Calculated properties

At the r2SCAN+rVV10 level, Ba2GaNi2 [#166] shows a number of interstitial electrons per formula unit of 0.10.